Calculated properties

Crystal & Symmetry & System & Functional & Remark & Surface energy [J/m²] \\
\hline
Na$_3$(CN$_2$)(N$_3$) & Pm$\bar{3}$m, No. 221 & (100) surface plane & r²SCAN & - & 0.52 \\
La$_2$TiNbO$_3$N$_3$(02$\bar{2}$1) & R3, No. 146 & another cut & r²SCAN & - & 1.43 \\
OsIr$_2$ZnGa$_2$Ge$_2$(001) & P$\bar{4}$n2, No. 118 & - & r²SCAN & - & 1.85 \\
LuO(NO$_3$) & I$\bar{4}$, No. 82 & (130) surface plane & r²SCAN & perhaps lowered by a distortion & 0.34 \\
Sr2PbNbO6 & P21/c & (011) surface & r²SCAN & - & 0.33 \\
Ca$_2$LaN$_2$(0001) & R$\bar{3}$m, No. 166 & - & r2SCAN+rVV10 & - & 0.54 \\
Li$_2$EuHfF$_8$(121) & I$\bar{4}$, No. 82 & - & r²SCAN & may be polar & 0.60 \\
Sb$_4$O$_4$BrF$_3$(210) & Pc, No. 7 & - & r2SCAN+rVV10 & - & 0.22 \\
Zn$_2$I$_3$Cl$_3$(11$\bar{2}$) & C2, No. 5 & - & r²SCAN & - & 0.16 \\
PbBi$_4$Ta$_2$O$_{11}$Te(100) & Ima2, No. 46 & - & r²SCAN & - & 0.41 \\
CaSnTe$_2$(201) & C2/m, No. 12 & - & r2SCAN+rVV10 & - & 0.46 \\
Hf$_5$Al$_3$N(21$\bar{3}$0) & P6$_3$/mcm, No. 193 & - & r²SCAN & - & 2.16 \\
Sc2Al5Si & P4/mmm & (111) surface & GGA-PBEsol & - & 1.31 \\
W$_3$Mo(111) & Pm$\bar{3}$n, No. 223 & - & r²SCAN & - & 3.73 \\
Lu2PtB3C3Bi & R3 & (0001) surface & r²SCAN & - & 1.37 \\
SrMnBiH & P4/nmm & (102) surface & r²SCAN & - & 0.50 \\